Calculated properties

With LDA, we obtain for Ge3SSe3Te2 (No. 156) a DOS near EF (about ±0.2 eV) of 0.488 states/eV per atom.
Calculations on ZrGe2 (zirconium digermanide) (No. 180) with LDA yield a DOS near EF (about ±0.2 eV) of 0.399 states/eV per atom.
Calculations on Au4In (No. 74) with TASK yield a DOS near EF (about ±0.2 eV) of 0.284 states/eV per atom.
With LDA, we obtain for NbMnIrAl (No. 216) a DOS near EF (about ±0.2 eV) of 0.132 states/eV per atom.